Calculated properties

Formula; Symmetry; Case; Functional; Remark; Result
Ni3Al4; C2/m; (001) surface, 4.6 Å film; GGA-PBEsol; -; density of states within about 0.2 eV of the Fermi level 0.584 states/eV per atom
rhombohedral Cu₃Zn; R-3m, No. 166; (11-20) face, slab thickness = 3.8 Å; GGA-PBE; -; density of states within about 0.2 eV of the Fermi level 0.318 states/eV per atom
RuFe2Ni; P4/mmm; (110) surface, 6.3 Å film; r²SCAN; -; "density of states within about 0.2 eV of the Fermi level 0.920 states/eV per atom; spin polarisation near the Fermi level -10.11 %; largest spin moment on one atom 3.223 μB"
fcc lanthanum metal; -; (311) face, slab thickness = 10.8 Å; GGA-PBEsol; -; density of states within about 0.2 eV of the Fermi level 1.699 states/eV per atom
hexagonal V₃S₄ (trivanadium tetrasulfide); P6₃/m, No. 176; (0001) face, slab thickness = 4.8 Å; r²SCAN; -; density of states within about 0.2 eV of the Fermi level 0.623 states/eV per atom
FeB4; Pnnm; -; LDA; -; density of states within about 0.2 eV of the Fermi level 0.376 states/eV per atom
Fe3NiB2; Fmm2; (110) surface, 7.2 Å film; GGA-PBEsol; -; "density of states within about 0.2 eV of the Fermi level 0.701 states/eV per atom; spin polarisation near the Fermi level -30.99 %; largest spin moment on one atom 2.637 μB"
tetragonal HfZr₂N₃; I4/mmm, No. 139; (001) face, slab thickness = 6.9 Å; GGA-PBE; -; density of states within about 0.2 eV of the Fermi level 0.346 states/eV per atom
rhombohedral Fe₄Co; R-3m, No. 166; (0001) face, slab thickness = 8.2 Å; GGA-PBE; -; "density of states within about 0.2 eV of the Fermi level 0.958 states/eV per atom; spin polarisation near the Fermi level -55.99 %; largest spin moment on one atom 2.845 μB"
hexagonal MoRu; P-6m2, No. 187; (11-20) face, slab thickness = 8.3 Å; GGA-PBE; -; density of states within about 0.2 eV of the Fermi level 1.016 states/eV per atom
FeB-type titanium monosilicide; -; (010) face, slab thickness = 11.0 Å; GGA-PBEsol; -; density of states within about 0.2 eV of the Fermi level 0.583 states/eV per atom
FeCo2; P-3m1; (0001) surface, 12.1 Å film; PBE+D2; -; "density of states within about 0.2 eV of the Fermi level 1.205 states/eV per atom; spin polarisation near the Fermi level -68.05 %; largest spin moment on one atom 2.446 μB"
Pt3NiAl6; P3m1; (11-20) surface, 6.2 Å film; GGA-PBEsol; doubtful; density of states within about 0.2 eV of the Fermi level 0.452 states/eV per atom
cubic W (wolfram); Im-3m, No. 229; (110) face, slab thickness = 6.7 Å; GGA-PBEsol; -; density of states within about 0.2 eV of the Fermi level 0.895 states/eV per atom
Ge2SiC; Pmn21; (100) surface, 9.3 Å film; r2SCAN+SOC; -; density of states within about 0.2 eV of the Fermi level 0.250 states/eV per atom
TaP; P-6m2; (11-20) surface, 10.0 Å film; GGA-PBEsol; -; density of states within about 0.2 eV of the Fermi level 0.481 states/eV per atom